Calculated properties

DFT (r2SCAN) gives a C-on-Se substitution (C<sub>Se</sub>) in PbSe<sub>2</sub> in #140 (25% C) a unit-cell parameter a of 6.251 angstrom, a c of 8.364 angstrom, a ⟨d<sub>NN</sub>⟩ at the dopant site of 1.793 angstrom and a per-atom volume change ΔV/V<sub>0</sub> of -0.209 %.
hybrid DFT (HSE06) gives PtSrO<sub>3</sub> in #148 (remark: doubtful: it includes the strain energy of another functional's geometry) a ΔH<sub>f</sub> of -1.47 eV/atom.